{"compound": "carborundum (SiC)", "space_group": "#216", "system": "(111) intrinsic stacking fault, biaxially stretched by 2% in the plane, recurring with a period of 50 Å", "method": "TASK on r²SCAN geometries", "remark": "not checked against measurements; a shift away from the gap comes only from the repetition; not converged with the faults' spacing", "calculated band-gap shrinkage [eV]": 0.003, "valence band maximum relative to that of the perfect crystal [eV]": 0.019, "conduction-band-edge shift with respect to the defect-free crystal, ΔE_CBM [eV]": 0.016}
{"compound": "gallium monophosphide (GaP)", "space_group": "#216", "system": "(111) intrinsic stacking fault, image separation of 44 Å", "method": "HSE06 on r²SCAN geometries", "calculated band-gap shrinkage [eV]": 0.026, "valence band maximum relative to that of the perfect crystal [eV]": 0.024, "conduction-band-edge shift with respect to the defect-free crystal, ΔE_CBM [eV]": -0.002, "calculated E_g without the fault [eV]": 2.258}
{"compound": "AlAs", "space_group": "F-43m", "system": "shifted antiphase boundary on (110), after sliding sideways from the ideal structure, repeated every 30 Å", "method": "r²SCAN", "remark": "not checked against measurements; a shift away from the gap comes only from the repetition", "calculated band-gap shrinkage [eV]": 0.183, "valence band maximum relative to that of the perfect crystal [eV]": 0.209, "conduction-band-edge shift with respect to the defect-free crystal, ΔE_CBM [eV]": 0.026}
{"compound": "germanium (Ge)", "space_group": "#194", "system": "(0001) lamella of four cubic-stacked layers, both boundaries taken together, periodic images 59 Å apart", "method": "TASK on r²SCAN geometries", "remark": "not checked against measurements; a shift away from the gap comes only from the repetition", "calculated band-gap shrinkage [eV]": -0.031, "valence band maximum relative to that of the perfect crystal [eV]": -0.023, "conduction-band-edge shift with respect to the defect-free crystal, ΔE_CBM [eV]": 0.008}
{"compound": "indium monoarsenide (InAs)", "space_group": "#216", "system": "anti-phase boundary on the (110) plane, slid off the ideal structure parallel to the fault plane, biaxially compressed by 2% in that plane, fault repeat distance 30 Å", "method": "HSE06 on r²SCAN geometries", "remark": "not checked against measurements", "calculated band-gap shrinkage [eV]": 0.186, "valence band maximum relative to that of the perfect crystal [eV]": 0.153, "conduction-band-edge shift with respect to the defect-free crystal, ΔE_CBM [eV]": -0.034, "calculated E_g without the fault [eV]": 0.396}
{"compound": "CdS", "space_group": "F-43m", "system": "coherent twin boundary on (111), a rotation twin, repeated every 34 Å", "method": "r²SCAN", "remark": "not checked against measurements; a shift away from the gap comes only from the repetition", "calculated band-gap shrinkage [eV]": -0.007, "valence band maximum relative to that of the perfect crystal [eV]": 0.001, "conduction-band-edge shift with respect to the defect-free crystal, ΔE_CBM [eV]": 0.008}
{"compound": "beryllium monoxide (BeO)", "space_group": "#186", "system": "IDB*-type inversion domain boundary on the (10-10) plane, normal strain of +3% across the plane (positive = tensile), σ_⊥ held at the resulting value and its work included, one per 31 Å in a periodic cell", "method": "TASK on r²SCAN geometries", "remark": "not checked against measurements", "calculated band-gap shrinkage [eV]": 0.031, "valence band maximum relative to that of the perfect crystal [eV]": 0.026, "conduction-band-edge shift with respect to the defect-free crystal, ΔE_CBM [eV]": -0.005}
{"compound": "indium monophosphide (InP)", "space_group": "#216", "system": "anti-phase boundary on the (110) plane, slid off the ideal structure parallel to the fault plane, biaxially compressed by 2% in that plane, fault repeat distance 30 Å", "method": "HSE06 on r²SCAN geometries", "remark": "not checked against measurements", "calculated band-gap shrinkage [eV]": 0.308, "valence band maximum relative to that of the perfect crystal [eV]": 0.262, "conduction-band-edge shift with respect to the defect-free crystal, ΔE_CBM [eV]": -0.046, "calculated E_g without the fault [eV]": 1.388}
{"compound": "zinc monosulfide (ZnS)", "space_group": "#186", "system": "(0001) I3 (T2) stacking fault, image separation of 50 Å", "method": "TASK on r²SCAN geometries", "remark": "not checked against measurements", "calculated band-gap shrinkage [eV]": 0.018, "valence band maximum relative to that of the perfect crystal [eV]": 0.000, "conduction-band-edge shift with respect to the defect-free crystal, ΔE_CBM [eV]": -0.018}
{"compound": "GaN", "space_group": "P63mc", "system": "inversion domain boundary of the type IDB* on (10-10), under 2% compressive biaxial strain in the plane, repeated every 31 Å", "method": "TASK on r²SCAN geometries", "remark": "not checked against measurements; a shift away from the gap comes only from the repetition", "calculated band-gap shrinkage [eV]": -0.014, "valence band maximum relative to that of the perfect crystal [eV]": -0.005, "conduction-band-edge shift with respect to the defect-free crystal, ΔE_CBM [eV]": 0.009}
{"compound": "cadmium(II) telluride (CdTe)", "space_group": "#216", "system": "anti-phase boundary on the (110) plane, with in-plane displacement from the ideal configuration, normal strain ε_⊥ = +3%, including work against constant σ_⊥, fault repeat distance 31 Å", "method": "r²SCAN", "remark": "not checked against measurements", "calculated band-gap shrinkage [eV]": 0.590, "valence band maximum relative to that of the perfect crystal [eV]": 0.401, "conduction-band-edge shift with respect to the defect-free crystal, ΔE_CBM [eV]": -0.189}
{"compound": "zinc telluride (ZnTe)", "space_group": "#216", "system": "(111) intrinsic stacking fault, image separation of 49 Å", "method": "r²SCAN", "remark": "not checked against measurements; a shift away from the gap comes only from the repetition", "calculated band-gap shrinkage [eV]": 0.000, "valence band maximum relative to that of the perfect crystal [eV]": 0.009, "conduction-band-edge shift with respect to the defect-free crystal, ΔE_CBM [eV]": 0.008}